Computed values

optB86b-vdW predicts that KTlCl2 (P4/mmm) has a ρ of 4.84 g/cm3 and an energy relative to competing phases of 18 meV atom⁻¹.
r²SCAN, from the optical spectrum predicts that Pd₂BaSb₂ (P4/nmm, no. 129) has a Drude plasma energy ħω_p of 4.07 eV.
r²SCAN+rVV10 gives ScTi2PtN (I4/mcm) a heat of formation of -1.46 eV per atom.
r²SCAN predicts that CdMgCa (Amm2, no. 38) has a volume of 26.1 Å^3/atom.
r²SCAN+rVV10 gives KCo2Sb2 (I4/mmm) a net spin moment of 0.00 Bohr magnetons per atom.
PBE predicts that LiCo2Se4 (P-3m1) has a volume of 17.3 Å^3/atom.
linear response in PBEsol gives TiNb4MoSn2 (P-4m2) an electron-phonon coupling strength of 1.52.
r²SCAN+rVV10 gives ordered Rb₀.₅K₀.₅Au₂ (Cmcm, no. 63) an energy width of the hyperbolic regime of 1.18 eV, a CIELAB chroma C*ab of 12, a lightness L* of 73, an a* (redness/greenness) of -3, a b* component in CIE L*a*b* color space of 11 and a smallest principal value of ħω_p of 2.29 eV.